Computed values

| Compound | Symmetry | Case | Functional | Result |
|---|---|---|---|---|
| rhodium aluminide (RhAl) | Pm-3m, #221 | migration of the P interstitial, P adjacent to 3 Al and 2 Rh at the highest saddle of the three-dimensional diffusion path, with host Al shifted out of lattice positions | DFT (r2SCAN) | vibrational energy ħω of P in the fixed host (lower of two modes across the path) 61 meV; vibrational energy ħω of P in the fixed host (higher of two modes across the path) 65 meV |
| TiAlN2 | I4_1/amd, #141 | migration of the P interstitial, kick-out ground state (P substituting for N, the N ejected), highest-energy transition state of the three-dimensional diffusion network, 2 N, 1 Al and 1 Ti neighbours of P, Al atoms pushed off their sites | DFT (r2SCAN) | vibrational energy ħω of P in the fixed host (lowest of three modes) 35 meV; vibrational energy ħω of P in the fixed host (middle of three modes) 40 meV; vibrational energy ħω of P in the fixed host (highest of three modes) 93 meV |
| titanium(IV) carbide (TiC) | Fm-3m, #225 | migration of the P interstitial, kick-out geometry at rest (P replaces C, which is ejected), at the highest saddle point of 3D diffusion, nearest neighbours 2 C + 1 Ti, Ti host atoms relaxed off their sites | DFT (r2SCAN) | vibrational energy ħω of P in the fixed host (lower of two modes across the path) 78 meV; vibrational energy ħω of P in the fixed host (higher of two modes across the path) 82 meV |
| titanium disilicide (TiSi2) | Fddd, #70 | P_{i} center, a further low-energy defect structure, host Si dislodged to an off-lattice position by P taking its site, 5 Ti and 8 Si around the P atom, which lies 0.04 Å from the closest ideal Si site | DFT (r2SCAN) | vibrational energy ħω of P in the fixed host (lowest of three modes) 28 meV; vibrational energy ħω of P in the fixed host (middle of three modes) 31 meV; vibrational energy ħω of P in the fixed host (highest of three modes) 39 meV |
| Ni2Al3 | P-3m1, #164 | P_{i} center, energetically most favorable site, P dislodges Al and takes its place, 6 Ni and 4 Al around P, host Al moved off regular sites | DFT (r2SCAN) | vibrational energy ħω of P in the fixed host (lowest of three modes) 24 meV; vibrational energy ħω of P in the fixed host (middle of three modes) 39 meV; vibrational energy ħω of P in the fixed host (highest of three modes) 39 meV |
| Ru2Al3 | I4/mmm | interstitial P, most stable site, P next to 2 Al and 4 Ru | DFT (r2SCAN) | vibrational energy ħω of P in the fixed host (lowest of three modes) 55 meV; vibrational energy ħω of P in the fixed host (middle of three modes) 55 meV; vibrational energy ħω of P in the fixed host (highest of three modes) 56 meV |